(0001) CuGeAsTe surface [R3m, No. 160], outermost layer As, subsurface Ge and, on the other side, outermost layer Cu, subsurface Te by r2SCAN+rVV10 -> surface energy γ̄ (mean of top and bottom surfaces) 0.59 J/m2, azimuthally averaged mean surface stress (tensile > 0) -0.7 N/m
ZrNb5 intermetallic [Cmmm, No. 65], (0 0 1)-oriented surface, outermost layer ZrNb2, subsurface 3 Nb and, on the other side, outermost layer 3 Nb, subsurface ZrNb2 by r2SCAN meta-GGA -> surface energy γ̄ (mean of top and bottom surfaces) 2.02 J/m2, azimuthally averaged mean surface stress (tensile > 0) 2.2 N/m